Computed values

| compound | case | method | remark | Cl 2p3/2 binding energy (referenced to the vacuum level of the adsorbate-free surface, calibrated to one measured line) [eV] |
|---|---|---|---|---|
| HfO2(-111) (monoclinic, clean surface) | Cl atom (in Cl3Si; bonded to Si, and to Hf of the surface; Cl-Si 2.15 Å, Cl-surface Hf 2.93 Å) of the adsorbed product of the step SiCl3* → SiCl2* + Cl* (earlier: Si2Cl6 dissociates at its bond to SiCl3; SiCl3 = trichlorosilyl), areal coverage of 0.76 per square nanometer | HSE06 ΔSCF on r2SCAN+rVV10 geometries | its lab check passed, but had no case like this; the product may have lower forms | 204.22 |